- rhombohedral Sc4CuAuZnAl (space group R3m), 1 + 1 superlattice: MACE-MPA-0 (machine-learned potential) Debye temperature from elastic wave velocities 325.0 K
- In3Ga3P4As2 (space group C222), 1 + 1 superlattice: MACE-MPA-0 (machine-learned potential) Debye temperature from elastic wave velocities 296.0 K
- orthorhombic Ag2BiSb (space group Pmma), 1 + 1 superlattice: PET-OMAD-S (machine-learned potential) (remark: doubtful: it relaxed to a cell whose proportions differ from the given one's by over 8%) Debye temperature from elastic wave velocities 159.4 K
- monoclinic CuHg2BSe2S2 (space group C2), 1 + 1 superlattice: MACE-MPA-0+D3(BJ) (machine-learned potential) Debye temperature from elastic wave velocities 186.1 K
- orthorhombic TiNbFe3Pt3 (space group Pmm2), 1 + 1 superlattice: MACE-MPA-0 (machine-learned potential) Debye temperature from elastic wave velocities 371.4 K
- orthorhombic LaYOs4 (space group Pmma), 2 + 2 superlattice: DFT (PBEsol) Debye temperature from elastic wave velocities 172.9 K
- monoclinic Pb3SeSI2 (space group Cm), 1 + 1 superlattice: PET-MAD-S 1.6 (machine-learned potential) Debye temperature from elastic wave velocities 118.5 K
- monoclinic SnPbSb2O4ICl (space group Cm), 2 + 2 superlattice: DFT (PBEsol) Debye temperature from elastic wave velocities 227.4 K
- InAu2Bi (space group Amm2): PET-OMAD-S (machine-learned potential) Debye temperature from elastic wave velocities 125.1 K
- orthorhombic La2TeSO2 (space group Aem2), 2 + 2 superlattice: SevenNet-l3i5 (machine-learned potential) Debye temperature from elastic wave velocities 260.4 K
- orthorhombic Nb5RuSiGe (space group Pmm2), 1 + 1 superlattice: MACE-MPA-0 (machine-learned potential) Debye temperature from elastic wave velocities 401.2 K
- FePtCo2Pd8 (space group Pm): MACE-MPA-0 (machine-learned potential) Debye temperature from elastic wave velocities 319.8 K
- KNaCu2TeSe (space group P3m1), 1 + 1 superlattice: r2SCAN meta-GGA Debye temperature from elastic wave velocities 253.7 K
- orthorhombic LaPdAlGa (space group Amm2), 1 + 1 superlattice: PET-MAD-S 1.6 (machine-learned potential) Debye temperature from elastic wave velocities 232.6 K
- orthorhombic YCo2Ge (space group Cmcm): SevenNet-0 (machine-learned potential) Debye temperature from elastic wave velocities 325.0 K
- tetragonal HfZrNi2Au2Si4 (space group P-4m2), 1 + 1 superlattice: DFT (PBEsol) Debye temperature from elastic wave velocities 330.6 K